According to r2SCAN + spin-orbit coupling + Boltzmann transport with a constant mean free path, Mg2Ir5BeB2 [No. 127] (DFT-r2SCAN optimised crystal structure) (remark: the same calculation in r2SCAN missed its lab check; may not be converged; so anisotropic that a polycrystal's value can lie far from the mean) has an apparent carrier density from the size of the mean Hall coefficient at 295 K of 2.28 ×10²² cm⁻³ and a Hall mobility at 295 K per nm of mean free path of 1.96 cm²/(V s).